First-principles data

Task: estimate the r2SCAN meta-GGA result for Al2Au7Ag2 [Imm2, orthorhombic].
Answer: cell volume per atom 17.3 Å³/atom

Task: estimate the r2SCAN meta-GGA result for Fe2ScP2 [I4/mmm, tetragonal].
Answer: bulk elastic modulus 192 GPa

Task: estimate the r2SCAN meta-GGA result for Ta6RaO16 [Amm2, orthorhombic].
Answer: electron m* (∥ a) 0.35 m0, electron effective mass along the b axis 0.77 m0 and m_e*[001] 6.6 m0

Q: What does r2SCAN meta-GGA give for Ni5BaAs2 [Immm, orthorhombic]?
A: The cell volume per atom is 15.5 Å³/atom.

Q: What does r2SCAN meta-GGA give for MnPd8Zn2 [C2/m]?
A: The cell volume per atom is 14.6 Å³/atom.

Q: What does HSE06 hybrid DFT give for Li2VAsO7C [P2_1/m, monoclinic]?
A: The computed band-gap energy is 3.18 eV.

Task: estimate the r²SCAN+rVV10 result for UB2O6 [C2/c, monoclinic].
Answer: average Bader charge of U 3.12 e, average Bader charge of B 2.44 e and average Bader charge of O -1.33 e

Q: What does r2SCAN meta-GGA give for HoAu3 [Pmmn]?
A: The nearest-neighbour spacing d(Au–Au) is 2.93 Å and the closest Ho–Au contact distance is 2.97 Å.

Task: estimate the HSE06 hybrid DFT result for NbTa3Ca3N8 [R-3m, rhombohedral].
Answer: computed band-gap energy 0.00 eV

Q: What does HSE06 hybrid DFT give for Cr2CeBa3O9 [C2, monoclinic]?
A: The computed band-gap energy is 2.48 eV.

Task: estimate the r2SCAN meta-GGA result for CuPt3Sc4 [Pm, monoclinic].
Answer: density of electronic states at ε_F 0.59 per eV per atom

Q: What does r2SCAN meta-GGA give for Pt6MnSc [P4/mmm, tetragonal]?
A: The free-carrier plasma energy without interband screening is 5.16 eV, the minimum unscreened plasma energy over polarizations is 4.73 eV, the solar absorptance of an opaque sample is 38 %, the daylight transmittance of a 10 nm film is 14 %, the hyperbolic spectral bandwidth Δ(ħω) is 0.00 eV and the mean interband ε″ (800–2500 nm) is 34.